Simulation summary

adsorbed Cl2 on alpha-cristobalite SiO2(101), 4.9 single SiOH/nm², coverage 0.61 per nm², intact / r2SCAN+rVV10 / net charge of the adsorbed species by Bader partitioning: -0.02 e / adsorbate-induced shift of the vacuum level: -0.08 eV
a-InGaZnO4 functionalized with OH at 6.9 groups/nm², C atom (bonded to H and 2 C, and to Ga of the surface) of intact adsorbed InCp, coverage 0.86 per nm² / HSE06 ΔSCF on r2SCAN+rVV10 geometries (remark: not checked against measurements; one small patch, and a learned potential made the glass; the surface is metastable, as it has a lower form; partly dissociated, with a bond stretched by over 18%) / core-level C 1s binding-energy shift (relative to C bonded to H, 2 C and In in gaseous InCp): -1.23 eV